formula  symmetry  case  method  remark  result
SnSi₄O₉  C2  -  HSE06  -  theoretical band-gap energy 4.54 eV
SeO (selenium monoxide)  Ama2  -  r2SCAN+D3(BJ)  -  ρ_calc 4.550 g/cc; mean nearest-neighbor separation 1.656 Å; lattice constant a 3.721 Å; unit-cell parameter b 4.851 Å; length of lattice vector c 7.683 Å; average distance from the O site to the atoms in its nearest-neighbour shell 1.656 Å
ZrNiAuSi₂  I4̄m2  -  r²SCAN  -  single-crystal elastic constant C33 276.9 GPa; single-crystal elastic constant C44 68.66 GPa; Poisson's ratio (Voigt–Reuss–Hill average) 0.329; longitudinal wave velocity of the polycrystalline aggregate 5.394 km/s; vt (polycrystal) 2.722 km/s; θD from elastic constants 366.2 K
rhombohedral perovskite lanthanum aluminium oxide  -  shear strain of +1.2% between the [11̄00] and [112̄0] directions  HSE06  -  electron effective mass 0.53 mₑ
MnFe₃Ni₁₂  P4/mmm  under uniaxial strain of +1% in the [110] direction, other dimensions fixed  r²SCAN  -  density of states N(E) averaged over approximately EF ± 0.4 eV 0.549 states/eV per atom; spin polarization near EF -46.80 %; highest spin magnetic moment among all atomic sites 3.679 Bohr magnetons; strain-induced change in total energy 1.270 meV per atom; applied uniaxial stress (σ > 0 for tension) 3.622 GPa
WRh₄  I4/m  -  SevenNet-l3i5 (machine-learned potential)  without LO-TO splitting  highest Γ-point phonon frequency 194 cm^-1
NaLiAuF₆  P3̄1c  -  SevenNet-l3i5 (machine-learned potential)  -  single-crystal elastic constant C44 15.71 GPa; Poisson's ratio (Voigt–Reuss–Hill average) 0.315; longitudinal wave velocity of the polycrystalline aggregate 3.332 km/s; vt (polycrystal) 1.733 km/s; θD from elastic constants 240.6 K
Cs₂BaCdAs₂  I4mm  -  r²SCAN  -  theoretical band-gap energy 0.74 eV